DFT results

| Formula | Space group | Case | Method | ¹⁴N principal hyperfine coupling constant (smallest in magnitude) [MHz] | Nitrogen-14 hyperfine interaction tensor eigenvalue with the middle absolute value [MHz] | Principal ¹⁴N hyperfine coupling constant of largest magnitude [MHz] | Core polarisation term of the ¹⁴N isotropic HFCC [MHz] |
|---|---|---|---|---|---|---|---|
| BN | F-43m | C on B's site next to C on N's site, charge +1, spin 1/2, about Cs symmetry, nucleus: N with 4 B at 1.53 to 1.58 Å, 2.65 Å from the atom with the most spin | HSE06 hybrid DFT | -0.71 | -0.84 | 5.72 | -2.02 |